Calculated properties

Calculations on a Li–H defect pair (Li_Zn–H_i) in IGZO (InGaZnO4) (space group P2/m) (Ga and Zn ordered in rows, charge +1, spin 1/2, about C1 symmetry, nucleus: Ga with 5 O at 1.85 to 2.10 Å, 1.98 Å from the atom with the most spin) with r²SCAN on HSE06 geometries yield a ⁶⁹Ga nuclear quadrupole coupling eQV_zz/h of 18.7 MHz and a Voronoi spin population of the atom of -0.008 electrons. Calculations on Zn on Ga's site in wurtzite GaN (space group P63mc) (charge 0, spin 1/2, about Cs symmetry, nucleus: Ga with 4 N at 1.93 to 1.96 Å, 4.62 Å from the atom with the most spin, mean of 2 alike) with PBEsol on HSE06 geometries yield a ⁶⁹Ga nuclear quadrupole coupling eQV_zz/h of -7.95 MHz and a Voronoi spin population of the atom of 0.001 electrons.